crystal & space group & case & functional & remark & result & experiment \\
\hline
Mg2CuO3 & Immm & - & rSCAN & - & density of electronic states g(E) within roughly 0.2 eV on either side of the Fermi level 0.108 states/eV per atom & - \\
Ga2NSb & P3m1 & - & DFT-LDA & doubtful: it includes the strain energy of another functional's geometry & formation energy -0.17 eV atom⁻¹ & - \\
Cu2Co3Pt & Cmmm & - & SCAN & doubtful: it includes the strain energy of another functional's geometry & formation energy 0.08 eV atom⁻¹ & - \\
Co3Ag2Cu & P3m1 & +1.6% biaxial strain in the (0001) plane, other dimensions held & EAM (force field) & - & strain energy 6.792 meV per atom; half-trace of the in-plane stress tensor (compression negative) 4.880 GPa & - \\
graphite (C) & P63/mmc & -1% biaxial strain in the (0001) plane & GFN1-xTB (tight binding) & - & lowest q = 0 optical phonon frequency ν_opt (minus sign if imaginary) 21.14 1/cm & - \\
MgZnO2 & I-42d & +1% biaxial strain in the (100) plane & rigid-ion Morse (force field) & - & V/N 11.9 Å³/atom & - \\
rocksalt ZnO & Fm-3m & - & DFT-LDA & - & formation energy -1.59 eV atom⁻¹ & ZnO (zincite, P63mc): formation enthalpy -348 kJ/mol (298 K) \\
HfCo3P2 & P6/mmm & - & r2SCAN meta-GGA & - & net magnetic moment μ 0.26 μB per atom & - \\